First-principles data

* lone tungsten adatom on W(211): PBEsol shortest distance to an W atom at the most stable adsorption site 2.42 Å, vertical distance above the outermost atom of the clean surface, at the minimum-energy site 1.09 Å, QTAIM (Bader) charge at the minimum-energy site -0.19 e, abs(m_s) of the adatom from Hirshfeld partitioning, lowest-energy adsorption site 0.00 Bohr magnetons
* one Au adatom on a bare (001)-oriented surface of the tetragonal W₂N polymorph with the β-Mo₂N crystal structure: rev-vdW-DF2 (remark: the surface is metastable, as it has a lower form) adatom–W bond length (shortest) at the lowest-barrier diffusion transition state 2.53 Å, adatom z coordinate at the saddle point of the easiest hop, with the clean surface's topmost atom at z = 0 2.34 Å, Bader charge at the saddle point of the lowest-barrier hop -0.48 e, magnitude of the adatom's Hirshfeld magnetic moment (spin only) at the easiest hop's transition state 0.00 Bohr magnetons
* single Ru adatom on a clean WC(0001) slab terminated by W: r2SCAN+rVV10 adatom–W bond length (shortest) at the lowest-barrier diffusion transition state 2.41 Å, adatom z coordinate at the saddle point of the easiest hop, with the clean surface's topmost atom at z = 0 1.87 Å, Bader charge at the saddle point of the lowest-barrier hop -0.61 e, magnitude of the adatom's Hirshfeld magnetic moment (spin only) at the easiest hop's transition state 1.01 Bohr magnetons
* single Cu atom adsorbed on a pseudomorphic W bilayer on Ta(110): r2SCAN+rVV10 (remark: the added element's arrangement is assumed) adatom–W bond length (shortest) at the lowest-barrier diffusion transition state 2.48 Å, adatom z coordinate at the saddle point of the easiest hop, with the clean surface's topmost atom at z = 0 1.94 Å, Bader charge at the saddle point of the lowest-barrier hop -0.23 e, magnitude of the adatom's Hirshfeld magnetic moment (spin only) at the easiest hop's transition state 0.00 Bohr magnetons
* a single Ru adatom on two layers of pseudomorphic W on Mo(110): r2SCAN+rVV10 (remark: the added element's arrangement is assumed) adatom–W bond length (shortest) at the lowest-barrier diffusion transition state 2.35 Å, adatom z coordinate at the saddle point of the easiest hop, with the clean surface's topmost atom at z = 0 1.86 Å, Bader charge at the saddle point of the lowest-barrier hop -0.55 e, magnitude of the adatom's Hirshfeld magnetic moment (spin only) at the easiest hop's transition state 0.00 Bohr magnetons
* lone cobalt adatom on a pseudomorphic W monolayer film on Ru(0001): r2SCAN+rVV10 (remark: functionals disagree on its spin; the added element's arrangement is assumed) adatom–W bond length (shortest) at the lowest-barrier diffusion transition state 2.44 Å, adatom z coordinate at the saddle point of the easiest hop, with the clean surface's topmost atom at z = 0 1.92 Å, Bader charge at the saddle point of the lowest-barrier hop -0.07 e, magnitude of the adatom's Hirshfeld magnetic moment (spin only) at the easiest hop's transition state 2.16 Bohr magnetons